Computed values

## C5H4N2O3Se2 in P-1, No. 2
r2SCAN+D4 results
remark: doubtful: it includes the strain energy of another functional's geometry
formation energy: -0.4 eV/atom

## Pt3Te2 in Cmcm, No. 63
BEEF-vdW results
density of states within about 0.2 eV of the Fermi level: 0.597 states/eV per atom

## Nb3Cr3C2N4 in P3m1, No. 156
MS-B86bl results
computed band gap: 0.0 eV

## In3Al2As5 in R-3m
PET-MAD-S 1.6 (machine-learned potential) results
bulk modulus: 71 GPa

## ordered MgS0.25Se0.5Te0.25 in C222, No. 21, +1.6% uniaxial strain along [001], other dimensions held
HSE12s results
computed band gap: 3.2 eV

## Ba3In2As2P2 in Cm, -1.5% biaxial strain in the (001) plane
HSE06 results
computed band gap: 0.7 eV

## Mn3Si in Pm-3n, No. 223
HSE06 results
computed band gap: 0.0 eV
measured: Mn3Si (Fm-3m): band gap 0 eV (metallic, no gap)

## CsK2MnSe4 in I-42m, No. 121, spins up-up-down
MS1 results
magnetic moment: 0.1 μB/atom

## WCo2Zn in P4/mmm, No. 123
r2SCAN results
elastic Debye temperature: 430.6 K

## PbCd2SnSe4 in Pmmm, No. 47
mBEEF results
volume: 26 Å³/atom

## CaIn2GeO6 in R-3, No. 148
r2SCAN results
density: 5.470 g/cm³
mean distance to the nearest neighbour: 2.012 Å
lattice constant a: 5.340 Å
lattice constant c: 16.17 Å
mean distance from the In site to its 3 nearest neighbours: 2.110 Å

## Rb2ZrClBr5 in I4mm
vdW-DF results
remark: doubtful
electron effective mass: 1.97 m_e